First-principles data

[r²SCAN] CsF6KPb2 (Fm-3m, #225): magnetic moment = 0.00 μB per atom
[r²SCAN] N5TaV4 (P-6m2, #187): magnetic moment = 0.00 μB per atom
[r²SCAN] Al2HgO4 (P212121, #19): magnetic moment = 0.00 μB per atom
[r²SCAN+rVV10] PtAc6I10 (P-1): magnetic moment = 0.00 μB per atom
[r²SCAN] AlB2Na3O6 (P-3, #147): magnetic moment = 0.00 μB per atom
[r²SCAN] spinel CdDy2S4 (remark: 4f moments left out): magnetic moment = 0.00 μB per atom
[r²SCAN] VO (P-62m): magnetic moment = 0.00 μB per atom
[r²SCAN+rVV10] H2IO2Y (P21/m, #11): magnetic moment = 0.00 μB per atom
[r²SCAN] RbC2O4F (P4/mbm): magnetic moment = 0.00 μB per atom
[r²SCAN] Er2HPtRh (P4/mmm, #123) (remark: 4f moments left out): magnetic moment = 0.00 μB per atom
[r²SCAN+rVV10] GaLuO6W (P312, #149): magnetic moment = 0.00 μB per atom
[r²SCAN] Au2CsLi (Pmmn, #59): magnetic moment = 0.00 μB per atom